rVV10 predicts that Sn₆TeSe₃ [Amm2, no. 38] has a density of states within about 0.2 eV of the Fermi level of 0.367 states/eV per atom.
HSE12s gives RhCu₃ [I4/mmm, no. 139] a density of states within about 0.2 eV of the Fermi level of 0.211 states/eV per atom and a mean Fermi velocity of 3.663 10⁵ m/s.
DFT (r2SCAN) predicts that RuNi₇ [Fm3̄m, no. 225] has a density of states within about 0.2 eV of the Fermi level of 1.003 states/eV per atom, a spin polarisation near the Fermi level of -66.36 % and a largest spin moment on one atom of 1.550 μB.
AM05 predicts that La5Te [P4/mmm] (on the lattice of Y5Te) has a density of states within about 0.2 eV of the Fermi level of 1.309 states/eV per atom.
hybrid DFT (HSE06) gives Ta₂ZnAl [Amm2, no. 38] (+2% biaxial strain parallel to (001)) a density of states within about 0.2 eV of the Fermi level of 0.339 states/eV per atom, a mean Fermi velocity of 4.791 10⁵ m/s, an energy relative to the unstrained cell of 13.59 meV/atom and a mean in-plane stress, positive in tension of 6.486 GPa.
MS0 gives WRu3N4 [P3m1] (on the lattice of WMo3N4) a density of states within about 0.2 eV of the Fermi level of 0.584 states/eV per atom.
r2SCAN+SOC predicts that VTaCSe₂ [P3m1, no. 156] (+1.5% biaxial strain parallel to (112̄0)) has a density of states within about 0.2 eV of the Fermi level of 0.228 states/eV per atom.
DFT (PBEsol) gives Ta₂AgPdAl₂ [C2/m, no. 12] a density of states within about 0.2 eV of the Fermi level of 0.663 states/eV per atom, a shear modulus (Hill average) of 95.25 GPa, a Young's modulus (Hill average) of 243.6 GPa, a Poisson's ratio (Hill average) of 0.279, a longitudinal speed of sound in a polycrystal of 5.275 km/s and a transverse speed of sound in a polycrystal of 2.922 km/s.
HSE03+SOC predicts that Au₂AgGa [I4/mmm, no. 139] has a density of states within about 0.2 eV of the Fermi level of 0.304 states/eV per atom and a mean Fermi velocity of 10.82 10⁵ m/s.
TM predicts that Ba₂ZrNbO₆ [Fm3̄m, no. 225] (2 GPa) has a density of states within about 0.2 eV of the Fermi level of 0.216 states/eV per atom.
DFT (r2SCAN) predicts that Pt₃Pd₂ [P3̄m1, no. 164] (at the lattice parameters of Pt₃Au₂) has a density of states within about 0.2 eV of the Fermi level of 1.853 states/eV per atom.
hybrid DFT (HSE06) predicts that DyPtSi₃ [I4mm, no. 107] has a density of states within about 0.2 eV of the Fermi level of 0.244 states/eV per atom, a spin polarisation near the Fermi level of 2.86 % and a largest spin moment on one atom of 5.028 μB.